We ran r2SCAN+rVV10 on perovskite SrHfO₃ with 1 substitutional Sc_Hf and 1 interstitial H in 8 formula units (lowest arrangement found, stress-free, space group P1, pseudocubic axes a ≤ b ≤ c) (remark: this method missed its lab check) and found that its a-axis soft-mode frequency is 225 cm⁻¹, its wavenumber of the soft transverse optical phonon polarised along b is 243 cm⁻¹, its soft-mode frequency ω_s in the c direction is 131 cm⁻¹, its relative weight of the soft mode in the phonon part of the permittivity (E ∥ a) is 0.17, its soft-mode fraction of the ionic dielectric tensor component ε_ion,bb is 0.12 and its relative contribution of the soft mode to the lattice dielectric constant along c is 0.10.
We ran HSE06 on r2SCAN+rVV10 geometries on layered hexagonal AlN doped with 41.7 cat% Sc, held flat (clamped to the wurtzite phase's (0001) plane at 0% biaxial strain, one quasi-random Al28Sc20N48 cell) (remark: not checked against measurements) and found that its anion-aligned VBM shift from the wurtzite film is 1.38 eV and its energy of the lowest unoccupied state measured from the wurtzite film's, with the anions as the common reference is -0.76 eV.
We ran HSE06 on r2SCAN geometries on an O atom (bonded to 2 In, 1 Ga and 1 Zn at 1.85 to 2.31 Å) in amorphous In-Ga-Zn oxide (In:Ga:Zn = 2:1:2) (defect-free, quenched sample 2) (remark: such values missed their lab check; a learned potential made the glass) and found that its oxygen-17 quadrupolar coupling C_Q is 2.87 MHz.
When an O atom (neighbours Ga at 1.81 Å (which has 4 O), Ga at 1.82 Å (3 O), In at 2.20 Å (6 O); 2.49 Å from the defect) at an O vacancy (charge +1; the missing O was bonded to 1 In and 2 Ga; nearest metals Ga at 1.8 Å, Ga at 1.9 Å, In at 2.7 Å, Zn at 3.4 Å and In at 3.5 Å) in In-Ga-Zn oxide (amorphous, 1:3:2 metal atomic ratio) is calculated with r²SCAN (remark: a learned potential made the glass; this form is never the stable one in HSE06), the l = 0 component of the spin population in the atom's PAW augmentation sphere is 0.005 electrons and the spin-up minus spin-down p occupancy of the atom's PAW sphere is 0.054 electrons.
When the reaction C5H7O2* + H2 → Hacac + H* at a full inhibitor layer of acetylacetone (enol) (bound by Hacac + OH* → C5H7O2* + H2O; 3.3 per nm²) on non-crystalline HfO₂ with 6.7 surface OH groups per square nanometer (1.19 nm² cell, gas at 10 Pa) is calculated with transition-state theory on rev-vdW-DF2//r2SCAN+rVV10 (remark: r2SCAN+rVV10 missed its lab check on layers' densities and losses; a lower path may exist; no saddle was found; one patch of a glass that a learned potential made), the log10 γ (γ = reaction probability per collision) at 250 °C is -17.5.
We ran PBEsol on rescaled r2SCAN geometries on cleavage along a (0001) plane doped with Cu at Ru sites in Ru [P6₃/mmc, hexagonal] (3.95 Cu per nm² or 1 per 4 primitive cells of the plane, neutral cell, cut between atomic planes 2.13 Å apart) (remark: the same calculation in r2SCAN missed its lab check) and found that its E_seg per Cu atom (bulk → relaxed cleavage surface, negative values weaken cohesion) is -1.03 eV and its relative change in relaxed W_sep vs. the pure crystal is -10.8 %.
We ran r²SCAN on Mo on Al's site in Al3Sc [Pm-3m] and found that its Bader charge on Mo is -1.32 e, its local magnetic moment on Mo is 0.0 μB, its V_rel is 2.6 Å3, its shortest Mo-Al interatomic distance is 2.79 Å and its shortest Mo-Sc interatomic distance is 2.92 Å.
When Ga on Zn's site next to a vacancy of Zn in InGaZnO4 [P2/m] (with its cations ordered, in its lowest form at each charge) is calculated with r²SCAN (remark: not checked against measurements), the minimum principal component of the elastic dipole tensor, charge state -1, Fermi level at the valence band maximum (positive for expansion) is -6.7 eV, the intermediate principal value of the force dipole tensor (elastic dipole, positive for dilation of the crystal) in the -1 charge state, E_F at the valence band top is -2.9 eV and the highest elastic dipole principal value for the defect with charge -1, Fermi level at the top of the valence band (expansion positive) is -1.9 eV.
We ran LAK on r2SCAN geometries on the nearest metal to an H on metal at interstitial H (charge -1) in amorphous Ga-Zn-O with Ga:Zn = 1:2 (remark: such values missed their lab check; a learned potential made the glass; some sites include a lasting rearrangement of the glass; most sites probably have a lower form) and found that its mean absolute ⁶⁷Zn quadrupolar coupling constant C_Q over 6 sites where that atom is Zn is 21.8 MHz, its smallest absolute ⁶⁷Zn quadrupole coupling constant C_Q among 6 sites occupied by Zn is 17.1 MHz, its max abs(C_Q) of ⁶⁷Zn over 6 sites where the atom is Zn is 26.2 MHz and its 1σ spread in the magnitude of C_Q(⁶⁷Zn) across 6 Zn sites is 4.0 MHz.
When Nb [Im-3m] is calculated with rev-vdW-DF2, the cohesive energy is 7.34 eV atom⁻¹. Measurements on Nb (Im-3m) find a cohesive energy of 173 kcal/mol (bcc, heat of sublimation).
When a single I dopant replacing a host atom 2.4 Å under the Al(111) surface (I relaxes off the site) is calculated with rev-vdW-DF2 (remark: in this small cell a structure with slid planes lies lower), the z(I) − z(top atoms of clean surface) is -1.37 Å, the I displacement from the ideal lattice site is 1.02 Å, the nearest-neighbor I–Al distance is 2.87 Å, the I Bader charge is -0.94 e and the maximum relaxation distance of any host atom is 0.92 Å.
We ran HSE06 on r2SCAN+rVV10 geometries on P42/nmc tetragonal HfO₂ containing 12.5% indium and 12.5% tantalum on the metal sites (stress-free, one quasi-random Hf24In4Ta4O64 cell) (remark: the same calculation in r2SCAN+rVV10 missed its lab check; the tetragonal cell is distorted, and is tetragonal only on average) and found that its energy above the polar orthorhombic phase (Pca2_1) is 49.6 meV per formula unit.
We ran ωB97X-D3(BJ) on gaseous SiHFI⁻ (singlet, anion of: fluoroiodosilyl radical) and found that its harmonic vibrational frequency of mode 1 of 6 (ascending order) is 153 cm⁻¹, its harmonic vibrational frequency of mode 2 of 6 (ascending order) is 280 cm⁻¹, its harmonic vibrational frequency of mode 3 of 6 (ascending order) is 681 cm⁻¹, its harmonic vibrational frequency of mode 4 of 6 (ascending order) is 716 cm⁻¹, its harmonic vibrational frequency of mode 5 of 6 (ascending order) is 833 cm⁻¹ and its harmonic vibrational frequency of mode 6 of 6 (ascending order) is 1927 cm⁻¹.
We ran RPBE//rev-vdW-DF2 on HCl adsorbed on Si-terminated CoSi2(111) (remark: the same calculation in rev-vdW-DF2 missed its lab check) and found that its energy of adsorption (negative = exothermic) is 0.00 eV.
We ran r2SCAN+rVV10 on TiCl₄ on clean Ti(0001) (coverage 0.84 per nm², intact) (remark: partly dissociated, with a bond stretched by over 18%; may include a change of the slab's magnetic state; the slab's magnetism is unchecked; the slab's magnetism is probably much exaggerated; at best metastable, as a reacted form is lower in r2SCAN+rVV10; some Bader basins are ill defined) and found that its net QTAIM charge of the adsorbate is -2.44 e.
We ran RPBE on an isolated Cu adatom on Cu(100) with 0.25 ML of Ir substituted into the surface layer (remark: the same calculation in r2SCAN+rVV10 missed its lab check on metal adatoms; the adatom is partly embedded, or the surface buckles under it; the added element's arrangement is assumed) and found that its adsorption energy referenced to the isolated gas-phase atom (negative if bound) is -2.960 eV.
We ran r2SCAN on HSE06 geometries on F on O's site in cubic Y2O3 [Ia-3] (charge 0, spin 1/2, about C1 symmetry, nucleus: F with 4 Y at 2.33 to 2.60 Å, part of the defect, 2.6 Å from the atom with the most spin) (remark: this charge is never the stable one) and found that its Voronoi spin population of the atom is 0.009 electrons.
We ran scalar-relativistic CCSD(T) on a pair of neutral Li and Hf atoms in vacuum (lowest electronic state found, spin-unrestricted) (remark: unlike r2SCAN's) and found that its N_α − N_β at R = 0.3 Å is 3, its N_α − N_β at R = 0.45 Å is 1 and its N_α − N_β at R = 1.8 Å is 1.
When the gas-phase dissociative ionization e⁻ + TeO(OH) → Te(OH) + O⁺ + 2 e⁻ is calculated with B2GP-PLYP-D3(BJ)//ωB97X-D3(BJ) (remark: not checked against measurements), the minimum energy thermochemically required for the reaction at 0 K is 17.44 eV.
We ran transition-state theory on r2SCAN+rVV10 on tetrakis(ethylmethylamido)hafnium adsorbed on a full inhibitor layer of ethanol (bound by EtOH → C2H5O* + ½ H2; 6.7 per nm²), less one molecule per cell, on bare W(110) (1.48 nm² cell) (remark: not checked against measurements; the reference layer relaxed to a lower form; with estimated vibrations) and found that its log10 k_des (k_des in s⁻¹) for desorption of the intact molecule at 150 °C is 11.7.
We ran r²SCAN on Li_Zn-S_O in wurtzite ZnO (charge -1, atom: Li with 3 O at 1.93 to 1.94 Å and 1 S at 2.27 Å, part of the defect) and found that its ground-state Bader charge of Li is 0.84 e.
When an O atom (bonded to 2 In and 1 Zn; 3.06 Å from the defect) at an O vacancy holding one H (charge -1; as H on metal; the missing O was bonded to 3 In and 1 Zn; nearest metals Ga at 1.6 Å, In at 1.7 Å, In at 2.4 Å, Zn at 3.0 Å and In at 3.6 Å) in amorphous In-Ga-Zn oxide (In:Ga:Zn = 2:1:1) is calculated with LAK on r2SCAN geometries (remark: such values missed their lab check; a learned potential made the glass; metals trap two of the electrons, and in HSE06 such forms are almost never as stable as charge +1), the oxygen-17 quadrupolar coupling C_Q is 3.76 MHz.
When a pair of neutral Rb and Xe atoms in vacuum (lowest electronic state found, positive if the Xe end is positive) is calculated with scalar-relativistic r2SCAN, the dipole moment function μ(R) at R = 1.3 Å is 0.27 D, the dipole moment function μ(R) at R = 1.4 Å is 0.94 D, the dipole moment function μ(R) at R = 1.5 Å is 0.05 D, the dipole moment function μ(R) at R = 1.6 Å is -1.17 D, the dipole moment function μ(R) at R = 1.8 Å is -1.69 D and the dipole moment function μ(R) at R = 2 Å is -1.06 D.
When the gas-phase reaction Zn(iBu)Cl → ZnHCl + Me2C=CH2 is calculated with transition-state theory on PBE0-D3(BJ) (remark: not checked against measurements), the log10 of the high-pressure-limit rate constant in s⁻¹ at 200 °C is -8.7, the log10 of the high-pressure-limit rate constant in s⁻¹ at 300 °C is -4.8 and the log10 of the high-pressure-limit rate constant in s⁻¹ at 400 °C is -2.1.